DFT results

When V2(PO4)3 in No. 14 is calculated with r2SCAN+U, the energy above hull is 27 meV/atom and the density is 3.15 g/cm³. When RhPdBi2 in No. 164 is calculated with r²SCAN, the elastic constant (C11) is 143 GPa, the elastic constant (C12) is 96.2 GPa, the elastic constant (C13) is 85.5 GPa, the elastic constant (C33) is 169 GPa, the elastic constant (C44) is 43.6 GPa and the elastic constant (C14) is 2.1 GPa.